Simulation summary

rev-vdW-DF2 with HSE06 band edges run on AlSb (F-43m), Ca on Al's site, with the pure elements as reservoirs (remark: not checked against measurements) finished: defect formation enthalpy with the Fermi energy at midgap = 0.13 eV, favored charge state for the Fermi level at the gap center = -1 e
B3LYP-D4/C-PCM run on first saddle point for aqueous hydrolysis of the Si-N bond of Si(NH2)3-NH2, a cluster model of silicon nitride, by water, 2 further explicit waters, in pure water, associative path; at this point: Si-O forms finished: distance between the central Si and the leaving N = 1.869 Å, magnitude of the imaginary wavenumber = 122 1/cm, d(Si–O) of the forming bond = 2.582 Å, forming bond–leaving group bond angle = 71 degrees
r2SCAN meta-GGA run on interstitial H defect in the near-interface region of a SiO2/4H-SiC(11-20) stack, 6.8 Å into the 4H-SiC from interface 1, bonded to 1 C + 1 Si at charge +1, bonded to 4 Si at charge -1 (remark: one site in one model; a metastable level in HSE06; the same calculation in HSE06 missed its lab check) finished: defect level (+1/0) above EV of 4H-SiC = 1.95 eV
r2SCAN+rVV10 run on I-covered Ir(100) at a coverage of 6.8 I atoms/nm², starting from the clean surface, removal of one surface atom as IrI3(g), 1.18 nm² cell (remark: not checked against measurements; an upper bound) finished: lowest removal energy found among the sites, with any ligands supplied by the surface = 7.84 eV
optB86b-vdW run on an antiparallel bilayer of PtS2 sliding from AbC AcB to AbC BaC stacking, at +4% biaxial strain, sites lettered from the bottom, anions in capitals (remark: not checked against measurements) finished: τ_max for interlayer sliding = 580 MPa
r2SCAN on HSE06 geometries run on GaP, pair made of a vacant Ga site and a Si substitutional on Ga, charge +1, spin 3/2, about Cs symmetry, nucleus: P with 4 Ga at 2.36 to 2.37 Å, 3.79 Å from the atom with the most spin, mean of 2 alike (remark: the ground state is unsure) finished: spin density integrated over the atom's Voronoi cell = 0.051 electrons
r2SCAN+rVV10 run on bare Mo(110), band of the rock of CH3 bonded to Pt (the lower in wavenumber of 2 such; one mode per cell) at the reacting site after the step Pt(MeCp)Me3 → Pt(MeCp)Me2* + Me*, 1.1 nm² cell (remark: such values missed their lab check in r2SCAN+rVV10; other bonds also changed, which the equation doesn't show; the product may have lower forms) finished: harmonic vibrational wavenumber ν̃ = 697 1/cm, harmonic freq. (deuterated, H → D) = 525 1/cm
DD-PBE0 on HSE06 geometries run on InGaZnO4 (P2/m), W on In's site, Ga and Zn ordered in rows, charge +2, spin 1/2, on the In site with 6 O at a mean 2.19 Å, about Ci symmetry, nucleus: O with 1 W at 2.01 Å, 1 Zn at 2.06 Å and 2 In at 2.22 to 2.24 Å, 2.01 Å from the atom with the most spin, mean of 2 alike (remark: sensitive to the k-mesh) finished: a_iso(¹⁷O) = -3.73 MHz, ¹⁷O dipolar hyperfine coupling T (A∥ = a_iso + 2T) = -5.12 MHz, electric quadrupole interaction constant eQV_zz/h of O-17 = -0.96 MHz, spin density integrated over the atom's Voronoi cell = 0.042 electrons
PW6B95-D3(BJ)//ωB97X-D3(BJ) run on reactant-side complex along the gas-phase abstraction path from AlF3 + GeH3 to AlF2 + GeH3F, doublet (remark: not checked against measurements) finished: relative enthalpy at 298 K (vs. separated reactants) = -40.2 kJ mol⁻¹
PBEsol on r2SCAN geometries run on reconstructed amorphous SiO2 with free OH, plus 5.5 HF per nm², recoil ejection of SiF2(OH) from the surface, kick along the outward normal to the group SiF2(OH) as a whole, which has 1 Si-O bond to the surface and whose Si lies 1.40 Å below the highest atom, 1.45 nm² cell at 0 K (remark: not checked against measurements; a learned potential made the glass) finished: E_removal (neutral SiF2(OH) to infinite separation, unrelaxed) = 7.62 eV
r2SCAN meta-GGA run on amorphous In-Zn oxide (In:Zn = 1:3), O atom (bonded to 1 In and 2 Zn at 1.93 to 2.02 Å), defect-free, quenched sample 6 (remark: such values missed their lab check; a learned potential made the glass) finished: electric quadrupole coupling constant C_Q of the O-17 nucleus = 2.31 MHz, EFG tensor asymmetry = 0.86
LAK on r2SCAN geometries run on amorphous In-Ga-Zn oxide (In:Ga:Zn = 2:3:1), O atom (bonded to 1 In, 1 Ga and 1 Zn; 2.79 Å from the defect) at an O vacancy holding one H (charge +1; as H on metal; the missing O was bonded to 3 In; nearest metals In at 2.0 Å, In at 2.1 Å, In at 2.4 Å, Ga at 3.1 Å and Zn at 3.3 Å) (remark: such values missed their lab check; a learned potential made the glass) finished: electric quadrupole coupling constant C_Q of the O-17 nucleus = 4.82 MHz
ωB97M(2) with measured sublimation enthalpies and rev-vdW-DF2's formation energy of the solid run on reaction 1/2 [Cu(iPr-amd)]2(g) + 2 Al(CH3)3(g) → CuAl(s) + Al(iPr-amd)(CH3)2(g) + 1/2 CH2CCH2(g) + 5/2 CH4(g), iPr-amd: N,N'-diisopropylacetamidinate (remark: the same calculation in ωB97M-V missed its lab check) finished: reaction enthalpy at 298 K = -2.22 eV
optB88-vdW//rev-vdW-DF2 run on the reaction SiH3CH3* → SiH2CH3* + H* on Si-terminated C54-TiSi2(111) precovered with 3.7 N(CH3)2 per nm², 1.36 nm² cell (remark: the same calculation in rev-vdW-DF2 missed its lab check on clean surfaces' barriers; the barrier may be too high, as the path starts above the reactants' lowest state; the layer rearranges into a higher form than its reference, and a lower one may exist; it binds differently on the clean surface; the clean surface's value is doubtful) finished: coverage-induced shift of the transition-state energy from its clean-surface value, both relative to the gas phase = 0.69 eV
RPBE on r2SCAN geometries run on Li atom occupying an W site in amorphous W50Si20N30, mean over sites (remark: not checked against measurements; a learned potential made the glass; only 2 sites gave a value; sites were chosen for an easy hop of the host's atom) finished: solute–vacancy binding energy for an adjacent W vacancy (positive = attraction) = 0.15 eV
transition-state theory on HSE06-D3(BJ)//r2SCAN+rVV10 run on amorphous-state HfF4, ligand transfer F* + SiCl3(CH3) → Cl* + SiFCl2(CH3), which hands Cl to a top Hf atom (originally bonded to 6 F), 1.39 nm² cell (remark: r2SCAN+rVV10 missed its lab check on barriers; one site of one small amorphous model) finished: log10 of the rate in s⁻¹ at which a free site reacts over the barrier with the gas at 1 Torr, 150 °C = -1.0, log10 of the rate in s⁻¹ at which a free site reacts over the barrier with the gas at 1 Torr, 250 °C = -0.9, log10 of the rate in s⁻¹ at which a free site reacts over the barrier with the gas at 1 Torr, 350 °C = -0.8, log10 of the rate coefficient in s⁻¹ for crossing the activation barrier from the adsorbed state, 150 °C = 4.7, log10 of the rate coefficient in s⁻¹ for crossing the activation barrier from the adsorbed state, 250 °C = 6.1, log10 of the rate coefficient in s⁻¹ for crossing the activation barrier from the adsorbed state, 350 °C = 7.0
r2SCAN ΔSCF run on amorphous In-Zn oxide (In:Zn = 1:1), In atom (with a share of the trapped electrons; neighbours O at 2.14, 2.18, 2.25 and 2.38 Å; nearest metal In at 3.00 Å; 1.71 Å from the defect) at an O vacancy with one H 2.2 Å away (charge -1; as H on metal; the missing O was bonded to 2 In and 1 Zn; the metals nearest to the vacant site are Zn at 1.7 Å, In at 1.7 Å, In at 1.9 Å, Zn at 3.1 Å and Zn at 3.5 Å) (remark: not checked against measurements; a learned potential made the glass; it may ionize in a larger cell; metals trap two of the electrons, and in HSE06 such forms are almost never as stable as charge +1; without the cell's charged background, about 0.2 eV higher per unit of positive charge) finished: ΔBE(In 3d) relative to the In mean in the defect-free film = -0.43 eV
HISS run on monoclinic ZrO2 (P21/c), Pb on Zr's site, net spin 1 μB at charge -1 and 0 μB at charge -2 (remark: one charge is never the lowest (negative U); the host also self-traps holes; such values missed their lab check) finished: emission bandwidth at 0 K for hole capture by a center of charge -2 = 0.58 eV
r2SCAN meta-GGA run on amorphous Ga-Zn-O with Ga:Zn = 1:1, O atom (bonded to 1 Ga and 2 Zn at 1.82 to 1.92 Å), defect-free, quenched sample 4 (remark: such values missed their lab check; a learned potential made the glass) finished: electric quadrupole coupling constant C_Q of the O-17 nucleus = 5.00 MHz, EFG tensor asymmetry = 0.81
LAK with a full core hole on r2SCAN geometries run on amorphous Ga-Zn oxide (Ga:Zn = 1:2), O atom (neighbours Ga at 1.83 Å (which has 4 O), Zn at 1.99 Å (4 O), Zn at 2.12 Å (4 O), Zn at 2.13 Å (5 O)), defect-free, quenched sample 2, 1 eV broadening, energy scale calibrated to ZnO's measured peak (remark: such values missed their lab check; a learned potential made the glass) finished: oxygen K-edge XAS onset (0.25 Mb cross-section threshold) = 532.06 eV, absorption-weighted mean photon energy ⟨E⟩ at the O K edge from 528 to 548 eV = 538.64 eV, 1st peak energy in O K-XANES (of 3 peaks) = 534.1 eV, energy of the 2nd of 3 peaks in the O K-edge XANES = 537.4 eV, hν at O K-edge XAS peak 3 of 3 = 543.1 eV
PBEsol on HSE06 geometries run on Si, Be at an interstitial site, charge +1, spin 1/2, about D3d symmetry, nucleus: Si with 1 Be at 2.30 Å and 4 Si at 2.35 to 2.43 Å, 2.3 Å from the atom with the most spin, mean of 6 alike (remark: the isotropic part lacks core polarization) finished: A_iso(²⁹Si) = 3.90 MHz, b(²⁹Si) (A∥ = a + 2b) = -1.12 MHz
optB88-vdW//rev-vdW-DF2 run on elementary step acac* + O* → CH3C(O)CHC(CH2)O* + OH* on the (100) surface of rhodium, acac: acetylacetonate (remark: the same calculation in rev-vdW-DF2 missed its lab check) finished: activation energy Ea (reference: reactants adsorbed separately) = 0.87 eV
r2SCAN+rVV10 run on Cu(100) surface, no adsorbates or surface termination groups, reaction CoCp(CO)2 → Co(C5H5)(CO)* + CO* (dissociative adsorption), 1.01 nm² cell finished: zero-point energy correction to the reaction energy from the separated reactants to the product = -0.09 eV
HSE06 hybrid DFT run on near-interface V_O, monoclinic ZrO2(001) on amorphous SiO2, 1.9 Å into the amorphous SiO2 from interface 2, at a site bonded to 2 Si (remark: one site in one model; a metastable level; not converged with the cell's size; this method missed its lab check) finished: trap level Et(+2/+1) above EV of monoclinic ZrO2 = 4.40 eV, energy of the monoclinic ZrO2 CBM above the (+2/+1) defect transition level = 0.81 eV, (+2/+1) charge transition level above the VBM of amorphous SiO2 = 5.02 eV, trap level (+2/+1) below EC of a-SiO2 = 2.46 eV
HSE06 on r2SCAN geometries run on amorphous In-Zn-O with In:Zn = 5:1, O atom (bonded to 3 In; to 4 In without the defect; 1.57 Å from the defect) at an O vacancy (charge +2; the missing O was bonded to 3 In and 1 Zn; nearest metals Zn at 1.3 Å, In at 2.3 Å, In at 2.4 Å, In at 2.9 Å and Zn at 3.2 Å) (remark: such values missed their lab check; a learned potential made the glass; includes a lasting rearrangement of the glass) finished: electric quadrupole coupling constant C_Q of the O-17 nucleus = 5.27 MHz
r2SCAN meta-GGA run on diamond-cubic Ge (Fd-3m), Al on Ge's site next to C on Ge's site, at the measured lattice, charge -1, C3v symmetry, atom: the defect's C, with 1 Al and 3 Ge as neighbours finished: on-site IFC along the stiffest principal axis (rest of the lattice fixed) = 13.1 eV/Å², middle eigenvalue of the on-site force-constant matrix with all other atoms held fixed = 10.8 eV/Å², lowest eigenvalue of the single-atom Hessian (all other atoms frozen) = 10.8 eV/Å²
r2SCAN on HSE06 geometries run on 4H-SiC (P6_3mc, No. 186), S substitutional on Si, 4H polytype, charge -1, spin 1/2, on the quasi-cubic site of Si, about Cs symmetry, nucleus: Si with 4 C at 1.88 to 1.89 Å, 1.88 Å from the atom with the most spin, mean of 2 alike (remark: the isotropic part lacks core polarization) finished: A_iso(²⁹Si) = 8.99 MHz, b(²⁹Si) (A∥ = a + 2b) = -1.14 MHz
r2SCAN meta-GGA run on MgO, pair made of a B substitutional on Mg and an Al substitutional on Mg, charge +2 (remark: such values missed their lab check) finished: O 1s ΔBE (initial state, defective minus perfect crystal, 2-atom average at 1.6 Å from the defect center) = 0.46 eV, initial-state O 1s core-level shift ΔEB with respect to the perfect crystal for the atom at 1.9 Å from the defect centre = 2.49 eV, initial-state O 1s core-level shift ΔEB with respect to the perfect crystal for the atom at 2.5 Å from the defect centre = 1.08 eV, O 1s binding energy shift from the defect-free crystal in the initial-state approximation, for one atom 2.7 Å from the defect centre (lower value of 2 site types at this distance) = -0.17 eV, O 1s BE(defective) − BE(pristine), initial state only, 2-atom mean for the higher-valued of 2 kinds of site at 2.7 Å from the defect centre = 2.49 eV, initial-state O 1s core-level shift ΔEB with respect to the perfect crystal for the atom at 2.9 Å from the defect centre = 0.94 eV
optB86b-vdW run on antiparallel CdI2-type PbBr2 bilayer sliding from AbC AcB to AbC BaC stacking, sites lettered from the bottom, anions in capitals (remark: not checked against measurements; sensitive to the choice of valence shells) finished: line energy of a shear domain wall in the Frenkel-Kontorova model = 0.363 eV/nm, γDW (tensile, Frenkel-Kontorova) = 0.602 eV/nm, Frenkel–Kontorova soliton width for a tensile wall = 3.46 nm
RPBE-D3//r2SCAN+rVV10 run on SiH3(NMe2) adsorbed on β-Si3N4(10-10) with 4.5 NH2 and 4.5 NH per nm², coverage 0.76 per nm², intact (remark: not checked against measurements) finished: binding energy to the surface (negative if bound) = -0.55 eV
DFT (PBEsol) run on 2×1 reconstruction of clean Si0.5Ge0.5(001), band of the rock of CH3 bonded to Si (mixed with the wag of SiH2 bonded to C and Si; 2 modes per cell) at the reacting site after the step SiH3CH3(g) → SiH2CH3* + H* (at the two atoms of one dimer (bare Si and bare Si)), 2.5 nm² cell (remark: not checked against measurements; the product may have lower forms) finished: infrared band strength per cell for out-of-plane polarisation = 100 km/mol
r2SCAN on HSE06 geometries run on HfZrO4 (Pc, No. 7), pair made of a W substitutional on Hf and an Al substitutional on Zr, polar orthorhombic phase, Hf and Zr in alternate (001) planes, charge -2, spin 3/2, about C1 symmetry finished: spin population summed over all Al atoms = 0.01 electrons, spin population summed over all Hf atoms = 0.04 electrons, spin population summed over all O atoms = 0.64 electrons, spin population summed over all W atoms = 2.15 electrons, spin population summed over all Zr atoms = 0.16 electrons